compound	symmetry	theory	result
ScNiAs	P63mc	r2SCAN	average Bader volume of Sc 10.5 Å3; average Bader volume of Ni 14.3 Å3; average Bader volume of As 21.4 Å3
monoclinic Ca2 Co2 Ge2 N1	C2/m, No. 12	r2SCAN	average Bader volume of Ca 13.0 Å3; average Bader volume of Co 14.0 Å3; average Bader volume of Ge 23.2 Å3; average Bader volume of N 13.8 Å3
rhombohedral Cu6 Nb1 Pd12	R3̄, No. 148	r2SCAN	shortest Pd–Cu distance 2.66 Å; shortest Nb–Pd distance 2.73 Å
La4CoCd	F-43m	r2SCAN	formation energy per atom -0.16 eV/atom
LaCu4In8	I4/mmm	r2SCAN	density of states at the Fermi energy 0.34 per eV per atom
MgInAlTe4	I-4	r2SCAN+rVV10	elastic modulus c11 42.5 GPa; elastic modulus c12 22.7 GPa; elastic modulus c13 23.8 GPa; elastic modulus c33 43.6 GPa; elastic modulus c44 22.9 GPa; elastic modulus c66 22.7 GPa
monoclinic Ca9 In3 O2	C2/m, No. 12	r2SCAN	average Bader volume of Ca 16.3 Å3; average Bader volume of In 57.6 Å3; average Bader volume of O 16.5 Å3
orthorhombic C₆H₇BrN₂O₂	Fdd2, No. 43	r2SCAN+rVV10 shifted to the HSE06 gap	refractive index for 589 nm light polarised parallel to the a-axis 1.80; nb(589 nm) 1.94; refractive index along the c axis at 589 nm 1.90